First-principles data

With r2SCAN+rVV10, we obtain for an adsorbed Ta monomer on compressively strained Ru(0001) (3%, biaxial) an adatom–Ru bond length (shortest) at the lowest-barrier diffusion transition state of 2.31 Å, a height above the topmost atom of the clean surface at the saddle point of the lowest-barrier hop of 1.87 Å, a net Bader charge at the saddle point of the lowest-energy hopping path of 0.88 e and a Hirshfeld spin moment (absolute value) of the diffusing adatom at the top of the lowest hopping barrier of 0.00 Bohr magnetons.